Calculated properties

ordered BeZn0.25Cd0.75Se2 in #1 was studied in DFT-PBEsol, where its highest zone-centre vibration of the computed cell equals 514.3 cm⁻¹, its energy of mixing from BeZnSe2 and BeCdSe2 in the Pna21 structure equals 5.171 meV/atom and its hole mass (harmonic mean over directions) equals 0.359 m_e.
Within EAM (force field), WPd2Ag in P4/mmm (+0.75% biaxial strain in the (001) plane) is found to have an energy relative to the unstrained cell of 0.664 meV/atom and a mean in-plane stress, positive in tension of 0.812 GPa.